Simulation summary

InAl5P3Sb3 (space group P3m1) ((0001)-plane biaxial strain: +1.6%) was studied in HSE06, where its calculated minimum direct energy gap equals 0.270 eV.

Within SG4, LiCaLuF6 (space group P3) (uniaxial strain ∥ [1-100]: +0.8%) is found to have a calculated minimum direct energy gap of 7.820 eV.

cubic NaTaO3 (space group Pm-3m) was studied in r²SCAN, where its calculated minimum direct energy gap equals 3.543 eV. As measured, NaTaO3 (perovskite, Pnma) has a band gap of 4.0 eV (powder, solid-state synthesis at 850 °C).

Within PBEsol0, La3CuSnSe7 (space group P63) ((0001)-plane biaxial strain: +2%) is found to have a calculated minimum direct energy gap of 3.042 eV.

Within GW (G0W0@r2SCAN), KLi2InF6 (space group R-3) is found to have a calculated minimum direct energy gap of 9.989 eV.

Within HSE06, Cs3RhF6 (space group C2/m) is found to have a calculated minimum direct energy gap of 4.724 eV.

LuAlB2O6 (space group R-3) ((0001)-plane biaxial strain: +1.6%) was studied in PBEsol, where its calculated minimum direct energy gap equals 5.709 eV.

LuSiO (space group R-3m) was studied in PBE0-1/3, where its calculated minimum direct energy gap equals 2.654 eV and its optical transition energy (median) equals 5.829 eV.

Within HSE06+D3, CO2 (space group Pa-3) (at 2 GPa) is found to have a calculated minimum direct energy gap of 8.779 eV.

Within HSE06, ordered Ti0.25Zr0.75O2 (space group P-4m2) is found to have a calculated minimum direct energy gap of 3.877 eV.

Within DD-RSH-CAM, C10H6Cl2N2S2 (space group P-1) (at 2 gigapascals) is found to have a calculated minimum direct energy gap of 4.435 eV.

KNaTa2O6 (space group Amm2) ((100)-plane biaxial strain: -1.5%) was studied in PBEsol, where its calculated minimum direct energy gap equals 2.381 eV.

C14H8N2Se3 (space group Pca21) (at 4 gigapascals) was studied in HSE06+D3, where its calculated minimum direct energy gap equals 1.902 eV and its direction-averaged hole mass mh (harmonic mean) equals 2.352 m0.

BaCdTiSe4 (space group P21/m) was studied in HSE06, where its calculated minimum direct energy gap equals 2.528 eV.

Within LC-ωPBE, C2H6S2 (space group P212121) is found to have a calculated minimum direct energy gap of 10.98 eV.

BeFeSi (space group I4mm) was studied in HSE06, where its calculated minimum direct energy gap equals 2.058 eV and its direction-averaged hole mass mh (harmonic mean) equals 0.315 m0.

C2N2Se (space group Cmce) was studied in HSE06+D3, where its calculated minimum direct energy gap equals 4.970 eV and its direction-averaged hole mass mh (harmonic mean) equals 1.821 m0.

Within HSE06, Ga4Al3NAs6 (space group R3m) is found to have a calculated minimum direct energy gap of 0.411 eV.

C22H18N4O6S2 (space group P21/c) (uniaxial strain ∥ [100]: +1%) was studied in r2SCAN+D3(BJ), where its calculated minimum direct energy gap equals 1.595 eV.

Within HSE06, MgCd2Zn3Te6 (space group P3m1) is found to have a calculated minimum direct energy gap of 1.817 eV and a direction-averaged hole mass mh (harmonic mean) of 0.319 m0.

Within evGW@r2SCAN, Mg2CdZnS4 (space group P3m1) is found to have a calculated minimum direct energy gap of 3.695 eV.

MgZn5O6 (space group C222) was studied in r²SCAN, where its calculated minimum direct energy gap equals 1.566 eV.

C4H5N3O2 (space group P1) (uniaxial strain ∥ [010]: +2%) was studied in HSE06+D3, where its calculated minimum direct energy gap equals 3.416 eV, its direction-averaged hole mass mh (harmonic mean) equals 1.728 m0, its strain-induced change in total energy equals 0.119 meV per atom and its stress along the uniaxial loading direction (positive for tension) equals 0.466 GPa.

Within rVV10, KBe2F5 (space group C2) (+1% uniaxial strain along [001]) is found to have a calculated minimum direct energy gap of 6.920 eV.